compound  space group  system  functional  remark  result
β-Si3N4  -  Pt at the Si position (PtSi), total spin moment of 1 μB in the -3 charge state and 0 μB in the -4 charge state  HISS  an unsure charge correction; such values missed their lab check  relaxation energy (charge -3, from the geometry of charge -4) 1.32 eV; Huang Rhys factor (charge -3, from the geometry of charge -4) 48; effective phonon energy (charge -3, along the -3/-4 configuration coordinate) 24 meV; relaxation energy (charge -4, from the geometry of charge -3) 1.16 eV; Huang Rhys factor (charge -4, from the geometry of charge -3) 46; effective phonon energy (charge -4, along the -3/-4 configuration coordinate) 22 meV
alpha-Al2O3  R-3c  O monovacancy (VO), total spin moment of 0 μB in the +2 charge state and 1 μB in the +1 charge state  HISS  such values missed their lab check  relaxation energy (charge +2, from the geometry of charge +1) 1.66 eV; Huang Rhys factor (charge +2, from the geometry of charge +1) 26; effective phonon energy (charge +2, along the +2/+1 configuration coordinate) 56 meV; relaxation energy (charge +1, from the geometry of charge +2) 1.64 eV; Huang Rhys factor (charge +1, from the geometry of charge +2) 26; effective phonon energy (charge +1, along the +2/+1 configuration coordinate) 56 meV
alpha-quartz SiO2  P3221  As on Si's site next to interstitial H, net spin 0 μB at charge 0 and 1 μB at charge -1  r2SCAN meta-GGA  it has rearranged away from the named sites; one charge is never the lowest (negative U); such values missed their lab check  relaxation energy (charge 0, from the geometry of charge -1) 2.65 eV
cubic InP  F-43m  Ir at the In position (IrIn), total spin moment of 2 μB in the 0 charge state and 3 μB in the -1 charge state  HISS  the spin is unsure; such values missed their lab check  relaxation energy (charge 0, from the geometry of charge -1) 0.20 eV; Huang Rhys factor (charge 0, from the geometry of charge -1) 12; effective phonon energy (charge 0, along the 0/-1 configuration coordinate) 16 meV; relaxation energy (charge -1, from the geometry of charge 0) 0.21 eV; Huang Rhys factor (charge -1, from the geometry of charge 0) 12; effective phonon energy (charge -1, along the 0/-1 configuration coordinate) 16 meV
diamond cubic Si  Fd-3m  Ge interstitial (Ge_i), total spin moment of 0 μB in the 0 charge state and 1 μB in the -1 charge state  HISS  such values missed their lab check  relaxation energy (charge 0, from the geometry of charge -1) 0.06 eV; Huang Rhys factor (charge 0, from the geometry of charge -1) 3.0; effective phonon energy (charge 0, along the 0/-1 configuration coordinate) 22 meV; relaxation energy (charge -1, from the geometry of charge 0) 0.06 eV; Huang Rhys factor (charge -1, from the geometry of charge 0) 2.8; effective phonon energy (charge -1, along the 0/-1 configuration coordinate) 21 meV
monoclinic ZrO2  P21/c  Cr on Zr's site, net spin 3 μB at charge -1 and 4 μB at charge -2  r2SCAN meta-GGA  such values missed their lab check  relaxation energy (charge -1, from the geometry of charge -2) 2.04 eV
4H-SiC  P6_3mc  Hg at the Si position (HgSi), at the h site of Si, total magnetic moment 2 μ_B for q = 0 and 1 μ_B for q = -1  HSE06 hybrid DFT  such values missed their lab check  relaxation energy (charge 0, from the geometry of charge -1) 0.27 eV; Huang Rhys factor (charge 0, from the geometry of charge -1) 6.4; effective phonon energy (charge 0, along the 0/-1 configuration coordinate) 33 meV; relaxation energy (charge -1, from the geometry of charge 0) 0.29 eV; Huang Rhys factor (charge -1, from the geometry of charge 0) 6.2; effective phonon energy (charge -1, along the 0/-1 configuration coordinate) 37 meV
wurtzite AlN  P63mc  vacancy of N, net spin 0 μB at charge +3 and 1 μB at charge +2  HISS  such values missed their lab check  relaxation energy (charge +3, from the geometry of charge +2) 1.22 eV; Huang Rhys factor (charge +3, from the geometry of charge +2) 29; effective phonon energy (charge +3, along the +3/+2 configuration coordinate) 38 meV; relaxation energy (charge +2, from the geometry of charge +3) 1.31 eV; Huang Rhys factor (charge +2, from the geometry of charge +3) 29; effective phonon energy (charge +2, along the +3/+2 configuration coordinate) 41 meV
monoclinic HfO2  P2_1/c  F–H defect pair (F_O–H_i), O site in a shell of 3 Hf, mean radius 2.08 Å, charge states 0 and -1 with net moments of 0 μB and 1 μB respectively  HSE06 hybrid DFT  one charge is never the lowest (negative U); from an extrapolated curve; such values missed their lab check  relaxation energy (charge -1, from the geometry of charge 0) 0.77 eV; Huang Rhys factor (charge -1, from the geometry of charge 0) 20
monoclinic Ga2O3  -  Ga interstitial (Ga_i), total spin moment of 1 μB in the +2 charge state and 0 μB in the +1 charge state  HSE06 hybrid DFT  one charge is never the lowest (negative U); such values missed their lab check  relaxation energy (charge +2, from the geometry of charge +1) 1.29 eV; Huang Rhys factor (charge +2, from the geometry of charge +1) 35; effective phonon energy (charge +2, along the +2/+1 configuration coordinate) 32 meV; effective phonon energy (charge +1, along the +2/+1 configuration coordinate) 34 meV
hexagonal La2O3  -  Al at the La position (AlLa), total spin moment of 0 μB in the 0 charge state and 1 μB in the -1 charge state  HISS  depends on the cell's size; such values missed their lab check  relaxation energy (charge 0, from the geometry of charge -1) 1.12 eV; Huang Rhys factor (charge 0, from the geometry of charge -1) 34; effective phonon energy (charge 0, along the 0/-1 configuration coordinate) 28 meV; effective phonon energy (charge -1, along the 0/-1 configuration coordinate) 27 meV
ZnGaInO4  P2/m  W at the In position (WIn), ordered cation arrangement, at the In site with 6 O nearest neighbours, mean distance 2.19 Å, net magnetization 0 μB in charge state +3 and 1 μB in charge state +2  HSE06 hybrid DFT  such values missed their lab check  relaxation energy (charge +3, from the geometry of charge +2) 1.09 eV; Huang Rhys factor (charge +3, from the geometry of charge +2) 51; effective phonon energy (charge +3, along the +3/+2 configuration coordinate) 17 meV; relaxation energy (charge +2, from the geometry of charge +3) 1.16 eV; Huang Rhys factor (charge +2, from the geometry of charge +3) 59; effective phonon energy (charge +2, along the +3/+2 configuration coordinate) 16 meV
zinc-blende GaAs  -  As monovacancy (VAs), total spin moment of 1 μB in the 0 charge state and 0 μB in the -1 charge state  DD-r2SCAN  one charge is never the lowest (negative U); such values missed their lab check  relaxation energy (charge -1, from the geometry of charge 0) 0.68 eV
diamond-cubic Ge  Fd-3m  Mn on Ge's site, net spin 4 μB at charge -1 and 5 μB at charge -2  r2SCAN meta-GGA  such values missed their lab check  relaxation energy (charge -1, from the geometry of charge -2) 0.03 eV; Huang Rhys factor (charge -1, from the geometry of charge -2) 3.2; effective phonon energy (charge -1, along the -1/-2 configuration coordinate) 10 meV; relaxation energy (charge -2, from the geometry of charge -1) 0.05 eV; Huang Rhys factor (charge -2, from the geometry of charge -1) 4.0; effective phonon energy (charge -2, along the -1/-2 configuration coordinate) 11 meV
zinc-blende SiGe  F-43m  vacancy of Si, an ordered alloy, net spin 3 μB at charge -1 and 2 μB at charge -2  HISS  the spin is unsure; such values missed their lab check  relaxation energy (charge -1, from the geometry of charge -2) 0.19 eV; Huang Rhys factor (charge -1, from the geometry of charge -2) 14; effective phonon energy (charge -1, along the -1/-2 configuration coordinate) 14 meV; relaxation energy (charge -2, from the geometry of charge -1) 0.18 eV; Huang Rhys factor (charge -2, from the geometry of charge -1) 12; effective phonon energy (charge -2, along the -1/-2 configuration coordinate) 15 meV
zircon-type HfSiO4  -  O monovacancy (VO), total spin moment of 1 μB in the +1 charge state and 0 μB in the 0 charge state  HISS  one charge is never the lowest (negative U); such values missed their lab check  relaxation energy (charge +1, from the geometry of charge 0) 1.56 eV; Huang Rhys factor (charge +1, from the geometry of charge 0) 45; effective phonon energy (charge +1, along the +1/0 configuration coordinate) 30 meV; relaxation energy (charge 0, from the geometry of charge +1) 1.55 eV; Huang Rhys factor (charge 0, from the geometry of charge +1) 42; effective phonon energy (charge 0, along the +1/0 configuration coordinate) 32 meV